Simulation summary

## indium gallium zinc oxide (InGaZnO4) (P2/m, #10), sulfur dopant on an oxygen site (S_O), Ga and Zn ordered in rows, charge +3, spin 1/2, on the O site with 3 In and 1 Zn at a mean 2.12 Å, about C1 symmetry, nucleus: In with 6 O at 2.13 to 2.23 Å, 3.42 Å from the atom with the most spin
DD-PBE0 on HSE06 geometries results
remark: this charge is never the stable one
¹¹⁵In nuclear quadrupole coupling constant: 165 MHz
integrated spin magnetization in the atom's Voronoi volume: -0.003 electrons

## cubic diindium trioxide, nitrogen–hydrogen complex (N_O–H_i), charge +1, spin 1/2, about C1 symmetry, nucleus: In with 5 O at 2.09 to 2.20 Å and 1 N at 2.55 Å, 2.55 Å from the atom with the most spin
DD-PBE0 on HSE06 geometries results
remark: this charge is never the stable one
¹¹⁵In nuclear quadrupole coupling constant: -105 MHz
integrated spin magnetization in the atom's Voronoi volume: 0.013 electrons